Ir2Cu (I4/mmm, #139) was studied in PBEsol, where its ρ × λ (directional average) equals 6.922 10⁻¹⁶ Ω m², its ρλ figure of merit for basal-plane transport equals 6.865 10⁻¹⁶ Ω m², its product of resistivity and electron mean free path along the c direction equals 7.039 10⁻¹⁶ Ω m², its νH equals 0.288, its polycrystalline P-wave velocity equals 4.966 km/s and its speed of sound (shear waves, polycrystal) equals 2.709 km/s.